We ran DFT-r2SCAN on EuHO12P4 (P-1, #2) and found that its average Eu Bader charge is 2.31 e, its average H Bader charge is 0.68 e, its average P Bader charge is 3.89 e and its average O Bader charge is -1.55 e. We ran DFT-r2SCAN on InLa2Mg (Pmmm, #47) and found that its bare intraband plasma frequency ħω_p is 2.96 eV, its lowest of the three principal unscreened plasma energies is 2.69 eV, its position of the lowest plasmon resonance is 11.03 eV, its localised surface plasmon Q factor (−ε1/ε2) for 633 nm light is 0.22, its solar absorptance at zero transmittance is 40 % and its luminous transmittance T_lum for a 10 nm thin film is 25 %.